Au1 Bi3 Ca6 Cu2 in Immm, orthorhombic by vdW-DF3-opt2 -> E_mix (ref. Ca2AuBi and Ca2CuBi, both Fm-3m) 0.044 meV per atom